We ran DFT-PBEsol on Oᵢ⁰ in gaspéite (CNiO₃) (40-atom simulation cell, with respect to the elemental phases) (remark: not the ground state) and found that its energy of formation is 3.39 eV.
When V_La⁰ (next to 10 La and 2 Mg) in cubic La₇Mg in Fm3̄m (supercell of 32 atoms, under magnesium-rich conditions) is calculated with hybrid DFT (HSE06) (remark: doubtful: it includes the strain energy of another functional's geometry), the energy of formation is 1.54 eV.
We ran DFT (LDA) on a neutral O vacancy (site 1 of 3) in CaNb2O6 in C2/m (36-atom cell, from the pure elements) (remark: doubtful: it includes the strain energy of another functional's geometry) and found that its energy of formation is 6.75 eV.
When Mg_Au⁰ (9-fold site) in hexagonal Au₄Mg₆Sr in P6̄m2 (33-atom simulation cell, with respect to the elemental phases) is calculated with MACE-MPA-0 (machine-learned potential), the energy of formation is 2.50 eV.
When V_P⁰ in orthorhombic LiMnO₄P in Cmcm (28-atom simulation cell, with respect to the elemental phases) is calculated with DFT (r2SCAN) (remark: not the ground state; doubtful), the energy of formation is 8.70 eV.
We ran DFT-PBEsol on V_Y⁰ in hexagonal Rh₂SnY in P6₃/mmc (32-atom simulation cell, with respect to the elemental phases) and found that its energy of formation is 4.66 eV.
We ran DFT-PBEsol on Snᵢ⁰ in rhombohedral Ag₂Mg₂Sn₂Sr in R3̄m (28-atom simulation cell, with respect to the elemental phases) and found that its energy of formation is 1.08 eV.
When Tiᵢ⁰ in orthorhombic NTiZr₂ in Immm (36-atom simulation cell, with respect to the elemental phases) is calculated with hybrid DFT (HSE06) (remark: doubtful: it includes the strain energy of another functional's geometry), the energy of formation is 4.38 eV.
We ran WC on V_In⁰ in tetragonal In₂Mg₄N in I4₁/amd (28-atom simulation cell, with respect to the elemental phases) (remark: doubtful: it includes the strain energy of another functional's geometry) and found that its energy of formation is 1.36 eV.
When Hg_Cd⁰ in tetragonal Cd₂HgS₂Se in I4̄m2 (30-atom simulation cell, with respect to the elemental phases) is calculated with DFT-PBEsol, the energy of formation is 0.77 eV.
When V_Zr⁰ in trigonal AlRuZr in P31m (27-atom simulation cell, with respect to the elemental phases) is calculated with SCAN (remark: doubtful: it includes the strain energy of another functional's geometry), the energy of formation is 4.13 eV.
When Nbᵢ⁰ in tetragonal AlNb₂Zr in P4/mmm (32-atom simulation cell, with respect to the elemental phases) is calculated with DFT-PBEsol, the energy of formation is 2.18 eV.